First-principles data

DFT (LDA) gives CuInSn₆ (space group R3̄, No. 148) (-2.4% uniaxial strain along [1-100]) a uniaxial normal stress (compression negative) of 0.977 GPa.

MACE-MPA-0 (machine-learned potential) gives Ga₃Al₅P₇As (space group R3m, No. 160) (-0.75% biaxial strain in the (0001) plane) a ΔE vs. the undeformed cell of 1.393 meV/atom and a ⟨σ_∥⟩ (tension positive) of -1.419 GPa.

DFT-PBEsol predicts that full-Heusler ZrCo₂Ga has a calculated band gap of 0.00 eV.

DFT-PBEsol gives MoPt3 (space group Pm-3m) (+1.5% biaxial strain in the (001) plane, other dimensions held) a magnetization M of 0.46 Bohr magnetons per atom.